First-principles data

r2SCAN run on Co4Y3B4C3 (I4/mmm, #139) finished: occupation n_4d per Y atom = 1.9, centre of gravity of the occupied Y 4d states with respect to the Fermi energy = -3.29 eV, occupation n_3d per Co atom = 7.8, centre of gravity of the occupied Co 3d states with respect to the Fermi energy = -2.08 eV, occupation n_2p per B atom = 2.6, centre of gravity of the occupied B 2p states with respect to the Fermi energy = -4.30 eV